According to rVV10, a 2D sheet of HfTiSnS6 in Cm (N = 3 layers) has an electron effective mass of 0.60 electron masses.
At the PBEsol level, Ta substituting for Ca (14-fold site) in Ca5As3 in P63/mcm (1 in 20) shows a density of states within about 0.4 eV of the Fermi level of 0.431 states/eV per atom.
According to LDA, a Bi dopant on a Co site (site 1 of 2) in tavorite-type CoLiSO$_4$F (site fraction 1/4) (remark: doubtful: it includes the strain energy of another functional's geometry) has a substitution energy of -0.33 eV.
According to r2SCAN, the neutral Rh vacancy in PtRh$_2$ in No. 139 (27-atom simulation cell, Pt-rich chemical potentials) has a formation energy of 1.37 eV.